[DFT (r2SCAN)] HgOs2O6 [Fd-3m]: volume = 14.2 Å^3/atom
[hybrid DFT (HSE06)] MgTiF6 [Fm-3m]: volume = 14.2 Å^3/atom
[DFT (r2SCAN)] rubidium lead lutetium telluride RbPb₂Lu₄Te₃ [R-3m]: volume = 31.7 Å^3/atom
[hybrid DFT (HSE06)] potassium yttrium tantalum oxide KYTa₂O₇ [I-4m2]: volume = 13.7 Å^3/atom
[DFT (r2SCAN)] V₂O₂(OH)₃ [Cm]: volume = 8.6 Å^3/atom
[DFT (r2SCAN)] Zr-Fe-Pt compound ZrFe₄Pt [F-43m]: volume = 13.8 Å^3/atom
[r²SCAN+rVV10] GeHCl₃ [Pnma]: volume = 23.8 Å^3/atom
[DFT (r2SCAN)] potassium lanthanum manganese telluride K₂La₂MnTe₅ [Cm]: volume = 37.2 Å^3/atom
[DFT (r2SCAN)] magnesium zinc nitride Mg₂ZnN₂ [I4/mmm]: volume = 15.9 Å^3/atom
[DFT (r2SCAN)] Rh3Sn [I4/mmm]: volume = 15.1 Å^3/atom
[r²SCAN+rVV10] calcium lanthanum selenide CaLa₂Se₄ [P4/mmm]: volume = 30.9 Å^3/atom
[r²SCAN+rVV10] cesium rubidium sodium antimonide CsRbNaSb [F-43m]: volume = 37.3 Å^3/atom
[DFT (r2SCAN)] Rb₃(BF₄)F₂ [P-42₁m]: volume = 19.1 Å^3/atom
[DFT (r2SCAN)] protactinium uranium titanium oxide PaUTiO₆ [Pc]: volume = 12.6 Å^3/atom
[r²SCAN+U] rubidium potassium manganese chloride RbKMnCl₅ [Pmmm]: volume = 29.9 Å^3/atom
[r²SCAN+U] NaV2F6 [Pmn21]: volume = 12.7 Å^3/atom